DFT-r2SCAN run on monoclinic HfO2 [P21/c], Al on Hf's site next to a vacancy of O, in its lowest form at each charge (remark: not checked against measurements) finished: minimum principal component of the elastic dipole tensor, charge state +1, Fermi level at the valence band maximum (positive for expansion) = -13.0 eV, intermediate principal double-force moment of the defect (elastic dipole, positive = expansive), charge +1, Fermi level at the top of the valence band = -5.6 eV, largest principal value of the elastic dipole tensor in charge state +1 with the Fermi level at the VBM (positive for lattice expansion) = -0.2 eV
DD-r²SCAN run on 4H-silicon carbide [P63mc, #186], O-for-C substitution, in its lowest form at each charge (remark: not checked against measurements) finished: lowest principal elastic dipole moment at charge 0 (positive sign: defect expands the lattice) = -9.0 eV, intermediate eigenvalue of the elastic dipole tensor in charge state 0 (positive for lattice expansion) = 3.0 eV, largest eigenvalue of the defect force-dipole tensor at charge 0 (positive when the defect expands the lattice) = 17.5 eV
DD-r²SCAN run on diamond cubic silicon, C at a substitutional site paired with N at a substitutional site, in its lowest form at each charge finished: lowest principal elastic dipole moment at charge 0 (positive sign: defect expands the lattice) = -30.9 eV, intermediate eigenvalue of the elastic dipole tensor in charge state 0 (positive for lattice expansion) = -30.9 eV, largest eigenvalue of the defect force-dipole tensor at charge 0 (positive when the defect expands the lattice) = -3.6 eV
DFT-HSE06 run on wurtzite AlN [P63mc], Ge on Al's site next to a vacancy of N, in its lowest form at each charge (remark: not checked against measurements) finished: lowest principal elastic dipole moment at charge 0 (positive sign: defect expands the lattice) = -5.1 eV, intermediate eigenvalue of the elastic dipole tensor in charge state 0 (positive for lattice expansion) = -5.1 eV, largest eigenvalue of the defect force-dipole tensor at charge 0 (positive when the defect expands the lattice) = 14.1 eV
DFT-HSE06 run on hexagonal gallium nitride, P-for-N substitution paired with a F interstitial, in its lowest form at each charge (remark: not checked against measurements) finished: minimum principal component of the elastic dipole tensor, charge state -1, Fermi level at the valence band maximum (positive for expansion) = 25.2 eV, intermediate principal double-force moment of the defect (elastic dipole, positive = expansive), charge -1, Fermi level at the top of the valence band = 27.2 eV, largest principal value of the elastic dipole tensor in charge state -1 with the Fermi level at the VBM (positive for lattice expansion) = 30.7 eV
DFT-HSE06 run on α-Al2O3 [R-3c], Cl on O's site next to interstitial O, in its lowest form at each charge (remark: not checked against measurements) finished: minimum principal component of the elastic dipole tensor, charge state +1, Fermi level at the valence band maximum (positive for expansion) = 22.4 eV, intermediate principal double-force moment of the defect (elastic dipole, positive = expansive), charge +1, Fermi level at the top of the valence band = 37.6 eV, largest principal value of the elastic dipole tensor in charge state +1 with the Fermi level at the VBM (positive for lattice expansion) = 42.8 eV